Simulation summary

Within HSE06 + transition-state theory with a kT/h prefactor, an O vacancy near the interface of SiO2 on Si(001) (model 2) (1.4 Å into the Si from interface 1, total charge 0, reaction: Si-Si + HCl → Si-Cl + H-Si) (remark: one path at one site in one model; may include a change elsewhere in the stack; not checked against measurements) is found to have an order of magnitude, log10(k/s⁻¹), of the forward rate with zero-point vibrational energy correction at 125 °C of -5.3, an order of magnitude, log10(k/s⁻¹), of the forward rate with zero-point vibrational energy correction at 400 °C of 2.3, a decadic logarithm of the ZPVE-corrected rate constant of the reverse reaction in s⁻¹ at 125 °C of -4.2 and a decadic logarithm of the ZPVE-corrected rate constant of the reverse reaction in s⁻¹ at 400 °C of 3.0.
The reaction HCl(g) → HCl(surface, split or whole) on hydroxylated (111) surface of bixbyite Y₂O₃ with 3.1 bridging OH groups per nm², following adsorption of 4.1 HCl per nm² (surface area of 1.94 nm² per cell) was studied in r²SCAN+rVV10 (remark: not checked against measurements; a rebuilt layer, which a real surface needn't reach), where its average reaction energy from zero to this coverage equals -2.19 eV and its mean differential reaction energy over the coverage step from 3.1 per nm² to this coverage equals -1.34 eV.
Within HISS, antisite C on the Si sublattice adjacent to C-site F in 4H-SiC [P6₃mc] (at the hexagonal Si site and the quasi-cubic C site, total magnetic moment 0 μB (charge +3) and 1 μB (charge +2), metastable state of charge +3) (remark: this method missed its lab check) is found to have a charge-state transition level (3+/2+) referenced to the VBM of 1.06 eV and a charge-state transition level (3+/2+) under the CBM of 2.62 eV.
Within PBEsol, Ti solute at the Σ5(310)[001] STGB in bcc W (0.79 nm² per solute atom) (remark: only its sign in r2SCAN was checked against measurements) is found to have a Rice-Wang strengthening energy per solute atom (positive = strengthening, negative = embrittling), solute in its most stable site on either fracture surface of -0.92 eV.
A Zn atom (bonded to 4 O; to 3 O without the defect; 3.65 Å from the defect) at an O vacancy (charge +2; the missing O was bonded to 3 In and 1 Zn; nearest metals In at 2.5 Å, In at 2.6 Å, Zn at 2.7 Å, In at 2.9 Å and In at 3.4 Å) in amorphous In-Ga-Zn oxide (In:Ga:Zn = 3:1:1) was studied in r²SCAN (remark: not checked against measurements; a learned potential made the glass; without the cell's charged background, about 0.2 eV higher per unit of positive charge; with the core hole its sign may differ), where its initial-state Zn 1s binding energy relative to the average for zinc in the defect-free film equals 0.39 eV and its ΔEB(Zn 1s, initial state) with respect to the same site in the defect-free cell equals -0.56 eV.
Within r²SCAN + T-matrix and Boltzmann transport, B-site Zr in BN [F4̄3m] (charge state q = 0, spin S = 1/2, defect density 1×10²⁰ cm⁻³) (remark: this method missed its lab check; leaves out scattering by the defect's spin or reorientation; the force constants are rough) is found to have a mean phonon relaxation rate due to defect scattering at 3 THz of 62 ns⁻¹, a mean phonon relaxation rate due to defect scattering at 4 THz of 560 ns⁻¹, a mean phonon relaxation rate due to defect scattering at 6 THz of 65 ns⁻¹, a mean phonon relaxation rate due to defect scattering at 8 THz of 62 ns⁻¹, a mean phonon relaxation rate due to defect scattering at 12 THz of 150 ns⁻¹ and a mean phonon relaxation rate due to defect scattering at 16 THz of 150 ns⁻¹.
Ni(CO)₄* → Ni(CO)₃* + CO* on the Al/Ni-terminated NiAl(110) surface with 12.8 preadsorbed Al atoms/nm² (in-plane cell area 0.94 nm²) was studied in rev-vdW-DF2 (remark: this method puts whole depositions too far uphill; the surface itself rearranges; an adsorbed state may be short-lived), where its energy of reaction with all species adsorbed separately equals -0.34 eV.
Within r²SCAN+rVV10, the etch step CCl4(g) → CCl3 (near the surface, with no covalent bond to it) + Cl (on 1 Ga) (CCl4 breaking its C-Cl bond) on bare GaP(110) (1.25 nm² cell) is found to have a net Bader charge on the reacting Ga atom at the saddle point of 1.01 e, a net Bader charge on the reacting C atom at the saddle point of 0.47 e and a net Bader charge on the reacting Cl atom at the saddle point of -0.51 e.
an O vacancy near the interface of amorphous SiO2 on monolayer MoS2 (1.8 Å into the amorphous SiO2 from interface 1) was studied in TASK (remark: one site in one model; one charge is only metastable; includes a wider rearrangement of the stack; the same calculation in HSE06 missed its lab check), where its Et − EV (+2/0, ML MoS₂) equals -0.46 eV and its Et − EV (+1/0, ML MoS₂) equals -1.06 eV.
Within r²SCAN on HSE06 geometries, Ti on Al's site next to interstitial H in wurtzite AlN [P63mc] (charge -1, spin 1/2, about Cs symmetry, nucleus: Ti with 1 H at 1.73 Å and 4 N at 1.99 to 2.13 Å, part of the defect and with the most spin) is found to have an integrated spin magnetization in the atom's Voronoi volume of 0.814 electrons.
Within HSE06 on r²SCAN geometries, a Zn atom (bonded to 4 O; 2.51 Å from the defect) at interstitial H (charge +1; as a hydroxyl; nearest metals Ga at 2.3 Å, Zn at 2.5 Å, Zn at 2.5 Å, Ga at 2.9 Å and Ga at 3.1 Å) in amorphous ternary oxide containing gallium and zinc in a mole ratio of 2 to 1 (remark: such values missed their lab check; a learned potential made the glass) is found to have a ⁶⁷Zn quadrupolar coupling constant C_Q of 16.2 MHz.
Within PW6B95-D3(BJ)//ωB97X-D3(BJ) (ωB97X-V for some structures), the product complex of the gas-phase ligand exchange RuHF4 + SiH4 → RuH2F3 + SiH3F (quartet) (remark: not checked against measurements) is found to have a relative enthalpy at 298 K (vs. separated reactants) of -30.9 kJ/mol.
Within CCSD(T)//ωB97X-D3(BJ), gaseous [AlI3]2 (name: aluminium triiodide dimer) (remark: not checked against measurements) is found to have an adiabatic IP (cation undergoes rearrangement) of 8.60 eV, an electron affinity at the fixed neutral geometry of 0.67 eV, an adiabatic electron affinity (rearranged anion) of 2.28 eV and a vertical detachment energy of the rearranged anion of 4.34 eV.
A free-standing (100) slab, 1.22 nm thick, of PtAl [P2₁3] (10 at. layers, each face Al/Pt-term. and cut 0.92 Å above next Al/Pt layer, ordered N(ads) on top face, 4.2 at./nm², T = 300 K, I ∥ lower-conductance in-plane <100>) was studied in PBEsol on rescaled r²SCAN geometries (remark: not checked against measurements), where its conductance per unit width in the ballistic limit (Fermi energy shifted by -0.2 eV) equals 3.51 G₀/nm, its conductance per unit width in the ballistic limit (Fermi energy shifted by -0.1 eV) equals 3.28 G₀/nm, its conductance per unit width in the ballistic limit (Fermi energy shifted by +0.1 eV) equals 3.32 G₀/nm and its conductance per unit width in the ballistic limit (Fermi energy shifted by +0.2 eV) equals 4.02 G₀/nm.
Within transition-state theory with Eckart tunneling on r²SCAN-D4//ωB97X-D3(BJ), the gas-phase reaction Hf(MeCp)2(CH3)2 + Si(O)(OSiH3)2 → Hf(OSi(OSiH3)2(cyclo[C(CH3)CHCHCHCH]))(MeCp)(CH3)2 (second reactant: a molecular model of a silanone, which is an Si=O; surface modeled: silica) (remark: not checked against measurements; a lower saddle may exist) is found to have a log₁₀ of the second-order rate constant (cm³ molecule⁻¹ s⁻¹) in the infinite-pressure limit at 100 °C of -21.1, a log₁₀ of the second-order rate constant (cm³ molecule⁻¹ s⁻¹) in the infinite-pressure limit at 200 °C of -20.4, a log₁₀ of the second-order rate constant (cm³ molecule⁻¹ s⁻¹) in the infinite-pressure limit at 300 °C of -20.0 and a log₁₀ of the second-order rate constant (cm³ molecule⁻¹ s⁻¹) in the infinite-pressure limit at 400 °C of -19.6.
Within PBEsol, zinc blende Al₀.₆₇Sc₀.₃₃N co-doped with 8.33% Mg and 8.33% Si on the cation sites (0 GPa, Al₂₄Sc₁₆Si₄Mg₄N₄₈ quasirandom supercell, single configuration) (remark: the same calculation in HSE06 missed its lab check) is found to have a calculated VBM–CBM gap (counting any defect levels) of 2.26 eV.
The reaction O-GaEt2* + H2O2 → O-GaEt(OOH)* + C2H6 (co-reactant's ligand exchange; following O-H* + GaEt3 → O-GaEt2* + C2H6; the grafted Ga is bonded to one O and one OH of the surface) on α-cristobalite SiO₂(101) at a hydroxyl coverage of 4.9 nm⁻² (one OH per silanol Si) (in-plane supercell area of 1.63 nm²) was studied in r²SCAN+rVV10 (remark: charges from the smooth valence density), where its QTAIM charge on the reacting Ga atom at the transition state equals 1.57 e and its QTAIM charge on the reacting C atom at the transition state equals -0.50 e.
Within HSE06 on r²SCAN+rVV10 geometries, polar orthorhombic (Pca21) ZrO₂ with Ti on 12.5% of the cation sites (epitaxial constraint: polar phase (111), biaxial strain +2%, orientation of lowest energy for this phase, 1 SQS, Zr₂₈Ti₄O₆₄) (remark: not checked against measurements; the best-oriented polar phase is strongly distorted) is found to have a calculated VBM–CBM gap (counting any defect levels) of 4.77 eV.
An ordered monolayer of the sulfonic acid C6H6O3S (R-SO3H → RSO3* + ½ H2, R = phenyl) on bare Ni(111) (3.85 molecules per nm², 2 per cell) was studied in optB88-vdW on rev-vdW-DF2 geometries (remark: this kind of calculation missed its lab check; such changes were mostly too negative; noisy by about 0.05 eV), where its coating-induced work function change equals -1.74 eV.
MoSi₂ [P6₂22] (C40-type, [21̄1̄0] tensile loading, transverse and shear stresses relaxed) was studied in r²SCAN (remark: treated as a metal, though r2SCAN gives it a small gap), where its elastic strain energy per atom under a tensile strain of 15% equals 243.9 meV atom⁻¹, its elastic strain energy per atom under a tensile strain of 17.5% equals 306.9 meV atom⁻¹, its elastic strain energy per atom under a tensile strain of 20% equals 369.6 meV atom⁻¹ and its elastic strain energy per atom under a tensile strain of 22.5% equals 429.9 meV atom⁻¹.
Within harmonic transition-state theory on rev-vdW-DF2, the surface reaction BH₃(ads) + F(ads) → BH₂(ads) + HF(ads) on Mo(321) bearing 10.8 preadsorbed F per nm² (in-plane cell area 1.11 nm²) (remark: this method missed its lab check on clean surfaces' barriers) is found to have a log10 of the reverse rate coefficient in s⁻¹ per surface site at 300 °C, for unit coverages of the reacting species of 8.7.
Migration of the O interstitial in NbN [P6̄m2] (along [001], where transport is fastest, 1 bar O₂ atmosphere, treated as an ideal dilute solution without compound formation) was studied in RPBE + harmonic transition-state theory on rescaled r²SCAN geometries and vibrations (remark: not checked against measurements; a lower path may have been missed), where its log10 P (permeability in atoms/m/s, T = 100 °C) equals -32.7, its log10 P (permeability in atoms/m/s, T = 400 °C) equals -10.2 and its log10 P (permeability in atoms/m/s, T = 800 °C) equals 0.2.
an excess Zn atom in non-crystalline SrTiO₃ (charge +2 e, most stable site in each amorphous cell, cell-averaged) was studied in r²SCAN (remark: this method missed its lab check; a learned potential made the glass), where its nearest-neighbor distance of Zn equals 1.94 angstrom.
the Nb(CH₃)₃Cl₂ adsorbate on the Si termination of NbSi₂(101̄2) with an existing CH₃ adlayer (6.5 CH₃ nm⁻²) (in-plane cell area 1.53 nm²) was studied in rev-vdW-DF2 (remark: this method missed its lab check on clean surfaces; the surface itself rearranges; may include a further rebuilding of the surface; it binds differently on the clean surface), where its shift in adsorption energy vs. the clean surface (positive if weaker) equals 1.18 eV.
Within PBE0-D3(BJ)//ωB97X-D3(BJ), an intermediate in the gas-phase oxidative addition of N₂H₄ to RuCl₂(CO)₂ to give Ru(NH₂)₂Cl₂(CO)₂ (singlet spin state, old bonds retained alongside the new) (remark: not checked against measurements) is found to have a relative enthalpy at 298 K (vs. separated reactants) of -191.6 kJ/mol.
PF₃ adsorbed on Si-terminated MnP-structured RhSi(011) (b < a < c) precovered with 12.6 Si nm⁻² (in-plane cell area 1.58 nm²) was studied in optB88-vdW//rev-vdW-DF2 (remark: the same calculation in rev-vdW-DF2 missed its lab check on clean surfaces; the search may have missed a lower arrangement of the layer), where its E_ads (negative if bound) equals -0.39 eV and its shift in adsorption energy vs. the clean surface (positive if weaker) equals 0.78 eV.
Within ωB97X-D3(BJ), the exchange reaction NbH₃Cl₂(g) + SiH₄(g) → NbH₄Cl(g) + SiH₃Cl(g) is found to have a ΔS‡ (298 K, 1 bar, singlet path, vs. separated reactants) of -159.0 J/(mol K) and a zero-point vibrational energy contribution to the enthalpy of activation from separated reactants along the singlet path of 14.6 kJ/mol.
Within rev-vdW-DF2, the band of the Mo-O stretch of O bonded to Hf and Mo (one mode per cell) at the reacting site after the step O-H* + O-MoO2Cl* → (O)2MoO2* + HCl (earlier: MoO2Cl2 binds at O-H and loses Cl as HCl) on (001) facet of monoclinic HfO₂ hydroxylated to 7.6 bridging OH sites per nm² (in-plane cell area of 1.1 nm²) (remark: not checked against measurements; the product may have lower forms) is found to have an IR band intensity per simulation cell (electric field along the surface normal) of 23 km/mol.
the gas-phase dissociation Ti(C5Me5)H3 → Ti(C5Me5)H2 + H was studied in ωB97M-V//ωB97X-D3(BJ) (remark: not checked against measurements), where its bond dissociation energy (BDE) at 0 K equals 2.37 eV.
N-site Os in Ta₂N [P3̄1m] (lowest of the nonequivalent sites, elemental-reference or zero-vacancy-energy bounds for the rich limits, equilibrium with other compounds disregarded) was studied in PBEsol on r²SCAN geometries (remark: not checked against measurements), where its dissolution energy of Os from bulk Os (Ta-rich) equals 5.19 eV and its dissolution energy of Os from bulk Os (N-rich) equals 8.36 eV.
Within PBEsol on HSE06 geometries, Hf-site Sb in hafnon (HfSiO₄) (charge -2, spin 1/2, about D2d symmetry, nucleus: O with 1 Si at 1.65 Å and 2 Hf at 2.08 to 2.21 Å, 4.31 Å from the atom with the most spin, mean of 4 alike) (remark: this charge is never the stable one) is found to have an isotropic ¹⁷O HFCC of -4.45 MHz, a ¹⁷O anisotropic HFCC A_aniso (A∥ = A_iso + 2A_aniso) of -0.40 MHz, an eQV_zz/h at the ¹⁷O nucleus of 2.73 MHz and an integrated spin magnetization in the atom's Voronoi volume of 0.003 electrons.
t-HfO₂:La (P42/nmc) with 6.25% La on the cation sublattice and 1.56% charge-compensating V_O on the O sublattice (epitaxial constraint: polar phase (001), biaxial strain -3%, orientation of lowest energy for this phase, 1 SQS, Hf₃₀La₂O₆₃) was studied in r²SCAN (remark: the same calculation in r2SCAN+rVV10 missed its lab check; the tetragonal cell is distorted, and is tetragonal only on average), where its ΔE relative to the polar Pca2_1 film equals 33.8 meV per formula unit.